Calculated properties

| crystal | symmetry | system | theory | result | lab value |
|---|---|---|---|---|---|
| Na<sub>3</sub>La<sub>9</sub>O<sub>27</sub>B<sub>8</sub> | P-62m | - | DD-RSH-CAM with spin-orbit coupling | computed bandgap difference (lowest direct − fundamental, DD-RSH-CAM) 0.00 eV | - |
| KRbCO<sub>3</sub> | P2<sub>1</sub>/c | (102) facet | r²SCAN | surface energy σ 0.30 J/m^2 | - |
| CaYBiSe4 | P2/m | - | the study of doping limits (r2SCAN+rVV10, against HSE06's band edges) | n-type pinning energy below the CBM 0.63 eV; p-type doping limit relative to the valence band maximum 0.53 eV; larger of the n-type and p-type doping limits 0.63 eV | - |
| GaFe<sub>7</sub> | I4/mmm | (001) facet | RPBE | RPBE-calculated hydrogen adsorption energy ΔE_H* -0.22 eV; energy of adsorption of CH<sub>3</sub> (GGA-RPBE) 0.74 eV; E<sub>ads</sub>(H) − E<sub>ads</sub>(CH<sub>3</sub>) (RPBE) -0.96 eV | - |
| Al<sub>5</sub>Se<sub>8</sub> | F-43m | - | PBEsol | mean atomic volume 21.4 Å^3/atom | - |
| Mo<sub>4</sub>Lu<sub>2</sub>O<sub>15</sub> | P2<sub>1</sub>/c | - | r²SCAN | shear modulus of elasticity 32 GPa; elastic modulus 79 GPa | - |
| SnVZr | I4/mmm | (114) facet | r²SCAN | vacuum work function 4.08 eV | - |
| tetragonal zirconium oxysulfide | - | - | HSE06+D3 | computed bandgap 1.47 eV | - |
| Zn<sub>8</sub>GaO<sub>14</sub>B<sub>2</sub>H<sub>3</sub> | C2 | - | r2SCANh | magnetic moment per atom 0.00 Bohr magnetons per atom | - |
| MoNb<sub>4</sub>Sb<sub>4</sub> | I4/m | - | r²SCAN | crystal density 8.29 g/cm^3; energy above the convex hull of competing phases 11 meV per atom; cohesion energy 4.92 eV atom⁻¹; DOS at E<sub>F</sub> 0.43 per eV per atom | - |
| LaPtGaH2 | P63/mmc | - | r²SCAN | mean atomic volume 14.6 Å^3/atom | - |
| PdLiSb | P6<sub>3</sub>/mmc | (0001) facet | PBEsol | surface energy σ 0.56 J/m^2 | - |
| KSbTe2 | R-3m | (10-14) surface | r2SCAN+rVV10 | surface energy σ 0.27 J/m^2 | - |
| La3Zr5N8 | R-3m | (01-12) surface | r²SCAN | surface energy σ 1.07 J/m^2 | - |
| Ba8Sr7Bi8ZnIn8O48 | P1 | - | B3LYP | crystal density 7.06 g/cm^3; energy above the convex hull of competing phases 32 meV per atom | - |
| HfSe<sub>2</sub>S | P2<sub>1</sub>/m | - | r²SCAN | r2SCAN electronic dielectric constant 10.68 | - |
| GdNbO4 | C2/c | - | r²SCAN | elongation of the crystal's equilibrium form 1.07; equilibrium crystal shape (ECS) flatness 1.36; Wulff area fraction of the main facet family 29 %; area-weighted mean surface energy from the Wulff construction 1.05 J/m^2; nanoparticle formation energy (size 5 nm) -3.303 eV atom⁻¹; sphericity (Wulff construction) 0.912 | - |
| CS2 | Cmce | (011) surface | r2SCAN+rVV10 | surface energy σ 0.11 J/m^2 | - |
| calcium tetraboride | P4/mbm | (101) facet | LDA | vacuum work function 4.33 eV | - |
| TmCsSiS4 | P2_12_12_1 | - | HSE06 | crystal density 4.03 g/cm^3; energy above the convex hull of competing phases -23 meV per atom | TmCsSiS4 (orthorhombic): density 4.12 g/cm³ (from X-ray cell) |
| Hf2In2AlC4 | P63/mmc | - | r²SCAN | magnetic moment per atom 0.00 Bohr magnetons per atom | - |
| Ir<sub>16</sub>FeHf<sub>15</sub>La<sub>8</sub> | P-4m2 | - | r²SCAN | crystal density 12.95 g/cm^3; energy above the convex hull of competing phases 26 meV per atom; cohesion energy 7.00 eV atom⁻¹; DOS at E<sub>F</sub> 0.83 per eV per atom | - |
| BaSbBr | P2<sub>1</sub>/m | - | HSE06 | computed bandgap 0.00 eV | - |
| In<sub>3</sub>CuSe<sub>5</sub> | C222<sub>1</sub> | - | HSE06 | formation energy per atom -0.62 eV atom⁻¹ | - |